1. a 5-layer stack of WS2 in AbA BcB AbA BcB CbC stacking, sites lettered from the bottom, anions in capitals: LDA (remark: not checked against measurements; the LDA lacks long-range dispersion) interlayer binding energy (per interface) 12.24 meV/Å²
2. parallel bilayer MoS2 on the sliding pathway with initial state AbA BcB and final state AbA CaC, -4% in-plane biaxial strain, sites labeled bottom to top, uppercase for anions and lowercase for cations: optB86b-vdW (remark: not checked against measurements; sensitive to the choice of valence shells) interlayer binding energy 25.62 meV/Å², sliding barrier 12.79 meV per unit cell, sliding barrier per area 1.603 meV/Å², peak interlayer shear stress 463 MPa
3. bilayer of WSSe (Se-W-S from the bottom) on MoSSe (S-Mo-Se from the bottom) sliding from AbA BaB to AbA CbC stacking, anion positions in capital letters, lowest plane first, strained to remove the lattice mismatch: rev-vdW-DF2 (remark: not checked against measurements; sensitive to the choice of valence shells) interlayer binding energy (in AbA BaB stacking) 23.14 meV/Å², sliding barrier (out of AbA BaB stacking) 31.63 meV per unit cell, sliding barrier per area (out of AbA BaB stacking) 3.499 meV/Å², sliding barrier (out of AbA CbC stacking) 1.84 meV per unit cell, peak interlayer shear stress (out of AbA BaB stacking) 698 MPa
4. 2L H-MoTe2 (parallel, AbA BcB → AbA CaC sliding), +2% in-plane biaxial strain, sites labeled bottom to top, uppercase for anions and lowercase for cations: LDA (remark: not checked against measurements; the LDA lacks long-range dispersion) interlayer binding energy 14.28 meV/Å²
5. a bilayer of α-In2Se3-type Ga2S3 (fourfold side down) on α-In2Se3-type Ga2S3 (fourfold side up) sliding from AcBbA BcCaB to AcBbA CaAbC stacking, sites lettered from the bottom, anions in capitals: rev-vdW-DF2 (remark: not checked against measurements; sensitive to the choice of valence shells) interlayer binding energy 15.92 meV/Å², peak interlayer shear stress 298 MPa
6. 4-layer MoSe2 vdW stack with AbA/BcB/CaC/AcA interlayer registry, stacking notation starts at the bottom, capitals mark anions: r2SCAN+rVV10 (remark: not checked against measurements) interlayer binding energy (per interface) 21.85 meV/Å², electrostatic potential step (vacuum above minus below) -98.9 mV, out-of-plane 2D polarization (positive upward) -0.876 pC/m
7. stack of α-In2Se3 (fourfold side down), α-In2Se3 (fourfold side down) and α-In2Se3 (fourfold side up) (bottom to top) in AbBcA CaAbC BaCcB stacking, stacking notation starts at the bottom, capitals mark anions: LDA (remark: not checked against measurements; rough, as the gap is nearly or fully closed; the LDA lacks long-range dispersion) interlayer binding energy (per interface) 11.30 meV/Å²
8. parallel bilayer of GaSe-type AlS on H-MoTe2 sliding from AbA BccB to AbA CaaC stacking, anion positions in capital letters, lowest plane first, strained to remove the lattice mismatch: LDA (remark: not checked against measurements; the LDA lacks long-range dispersion) interlayer binding energy (in AbA BccB stacking) 10.33 meV/Å²
9. SnS2 monolayer on a polar single-layer CuInP2Se6 substrate, √3×√3/1×1 supercell, twist angle 30°, polar layer strained to match, its polarization pointing away from SnS2, which is on its Cu-free side: rev-vdW-DF2 (remark: not checked against measurements) interlayer binding energy 18.06 meV/Å², interlayer spacing between the facing atomic planes 3.030 Å, electrostatic potential step (vacuum above minus below) -0.526 V
10. MoSe2-WSe2-MoSe2 sandwich structure with AbA-BaB-AbA stacking order, anion positions in capital letters, lowest plane first, strained to remove the lattice mismatch: LDA (remark: not checked against measurements; the LDA lacks long-range dispersion) interlayer binding energy (per interface) 13.51 meV/Å²
11. antiparallel bilayer of SnSe2 on GaSe sliding from AbbA BaC to AbbA CbA stacking, anion positions in capital letters, lowest plane first, strained to remove the lattice mismatch: LDA (remark: not checked against measurements; the LDA lacks long-range dispersion) interlayer binding energy (in AbbA CbA stacking) 10.92 meV/Å²
12. bilayer of α-In2Se3-type In2S3 (fourfold side down) on α-In2Se3-type In2S3 (fourfold side up) sliding from AcBbA BcCaB to AcBbA CaAbC stacking, stacking notation starts at the bottom, capitals mark anions: rev-vdW-DF2 (remark: not checked against measurements; a layer's own planes slip at some shifts, so it may keep its form only by symmetry; sensitive to the choice of valence shells) interlayer binding energy 15.68 meV/Å², peak interlayer shear stress 333 MPa
13. bilayer of WSSe (S-W-Se from the bottom) on WSSe (Se-W-S from the bottom) sliding from AbA BaB to AbA CbC stacking, stacking notation starts at the bottom, capitals mark anions: optB86b-vdW (remark: not checked against measurements; sensitive to the choice of valence shells) interlayer binding energy (in AbA BaB stacking) 24.81 meV/Å², sliding barrier (out of AbA BaB stacking) 19.51 meV per unit cell, sliding barrier per area (out of AbA BaB stacking) 2.157 meV/Å², sliding barrier (out of AbA CbC stacking) 7.83 meV per unit cell, peak interlayer shear stress (out of AbA BaB stacking) 500 MPa
14. a parallel bilayer of GaS sliding from AbbA BccB to AbbA CaaC stacking, sites lettered from the bottom, anions in capitals: rev-vdW-DF2 (remark: not checked against measurements; sensitive to the choice of valence shells) interlayer binding energy 15.79 meV/Å², sliding barrier 13.35 meV per unit cell, sliding barrier per area 1.189 meV/Å², peak interlayer shear stress 288 MPa
15. a bilayer of MoSSe (Se-Mo-S from the bottom) on MoSSe (S-Mo-Se from the bottom) sliding from AbA BaB to AbA CbC stacking, sites lettered from the bottom, anions in capitals: LDA (remark: not checked against measurements; the LDA lacks long-range dispersion) interlayer binding energy (in AbA BaB stacking) 13.64 meV/Å²
16. antiparallel (AP) bilayer with HfS2 above ZrS2 in the sliding transition from initial AbC AcB to final AbC BaC stacking, anion positions in capital letters, lowest plane first, strained to remove the lattice mismatch: rev-vdW-DF2 (remark: not checked against measurements; sensitive to the choice of valence shells) interlayer binding energy (in AbC AcB stacking) 17.98 meV/Å², sliding barrier (out of AbC AcB stacking) 13.00 meV per unit cell, sliding barrier per area (out of AbC AcB stacking) 1.135 meV/Å², sliding barrier (out of AbC BaC stacking) 10.55 meV per unit cell, peak interlayer shear stress (out of AbC AcB stacking) 263 MPa